DFT results

crystal & symmetry & system & theory & remark & result \\
\hline
Zr2SiGe & Pmmm & - & PBEsol & - & DOS near E$_F$ (about ±0.2 eV) 0.436 states/eV per atom; mean magnitude of the group velocity on the Fermi surface 3.881 10⁵ m/s \\
Mn$_3$Ge & P6$_3$/mmc & - & PBE & doubtful & DOS near E$_F$ (about ±0.2 eV) 0.908 states/eV per atom; near-E$_F$ spin polarization 20.33 % \\
ZnPbTe$_2$ & R$\bar{3}$m & - & PBE & - & DOS near E$_F$ (about ±0.2 eV) 0.179 states/eV per atom; mean magnitude of the group velocity on the Fermi surface 5.603 10⁵ m/s \\
Cu2Sb & P4/nmm & -1.5% biaxial strain in the (001) plane & LDA & - & DOS near E$_F$ (about ±0.2 eV) 0.281 states/eV per atom; strain energy per atom 3.676 meV/atom; average in-plane stress (tensile positive) -2.641 GPa \\